First-principles data

Calculations on ordered Mg$_{0.5}$Cd$_{0.5}$SnO$_3$ in R3 (+0.5% biaxial strain parallel to (0001)) with SevenNet-0+D3(BJ) (machine-learned potential) yield a volume of 12 A^3/atom.
Calculations on AgCuAl6 in P4/mmm (-0.8% biaxial strain in the (001) plane) with PET-OMAD-S (machine-learned potential) yield a strain-induced change in total energy of 0.885 meV per atom and a ⟨σ$_∥$⟩ (tension positive) of -1.181 GPa.
With MACE-MPA-0 (machine-learned potential), we obtain for ordered MnTe$_{0.5}$Se$_{0.5}$ in P3m1 a ΔH$_f$ of -0.3 eV per atom.
With GFN1-xTB (tight binding), we obtain for Si$_8$C$_7$Ge in P3m1 (at 2 GPa) an electronic density of states near the Fermi level (within about 0.4 eV) of 0.142 states/eV per atom.
Calculations on sodium bismuth fluoride in R$\bar{3}$m with rev-vdW-DF2 (remark: doubtful) yield an effective mass of electrons of 1.38 m_e.
Calculations on TiSi$_3$O$_8$ in C222 with GGA-PBEsol (remark: doubtful) yield a harmonic mean of the directional hole effective masses of 2.333 m_e.
With GGA-PBE, we obtain for Co$_3$Rh$_3$WMo in P$\bar{4}$m2 a magnetization M of 0.2 Bohr magnetons per atom.
Calculations on InSc$_2$N$_3$ in Immm ([010] axis strained uniaxially by -1%) with PET-OMAD-S+D3(BJ) (machine-learned potential) yield a strain-induced change in total energy of 1.125 meV per atom and a uniaxial tensile stress (negative in compression) of -3.195 GPa.
Calculations on Sn3Si5C4Ge4 in P3m1 (at 2.5 GPa) with r²SCAN yield a volume of 17 A^3/atom.
With MACE-MPA-0 (machine-learned potential), we obtain for Pt$_7$TiSi$_8$ in Pm a Hill shear modulus of 63.50 GPa, a Hill Young's modulus E$_H$ of 170.4 GPa, a Poisson's ratio from the Hill-averaged bulk and shear moduli of 0.342, a polycrystalline longitudinal sound velocity of 4.863 km s⁻¹, a transverse wave speed c$_T$ in a polycrystalline solid of 2.385 km s⁻¹ and a Debye temperature from elastic wave velocities of 321.7 K.
With GFN1-xTB (tight binding), we obtain for ordered Sn$_{0.25}$Si$_{0.25}$Ge$_{0.5}$ in R3m (+1.6% biaxial strain parallel to (0001)) a volume of 26 A^3/atom.
Calculations on In2PSb in P3m1 (+1.5% uniaxial strain along [0001]) with RPBE yield a volume of 32 A^3/atom.
With r²SCAN, we obtain for ordered Si$_{2.75}$Ge$_{0.25}$N$_4$ in P1 a maximum first-shell bond length around nitrogen of 1.836 Å.
With LDA, we obtain for ordered W$_{0.5}$Mo$_{0.5}$Si$_2$ in Cmmm (remark: without LO-TO splitting) a highest phonon wavenumber at q = 0 (without LO–TO splitting) of 448 cm⁻¹.
Calculations on SnPbSSe in Pmm2 (-2.25% biaxial strain parallel to (001)) with GGA-PBE yield a length of lattice vector a of 4.150 Å, a length of lattice vector b of 5.886 Å, a length of lattice vector c of 4.494 Å, a volumetric mass density of 6.610 g/cm³, a mean distance to the closest neighbouring atom of 2.846 Å and a shortest bond length from S to its first coordination sphere of 2.736 Å.
With RPBE+D3+U, we obtain for CaZnO2 in P-4m2 (-1.5% biaxial strain in the (001) plane) a theoretical minimum vertical band gap of 2.317 eV.